Computed values

* KNaGeO3 (space group Pna21): r²SCAN position of the hole polaron level relative to the valence band edge 2.19 eV, hole self-trapping energy 0.94 eV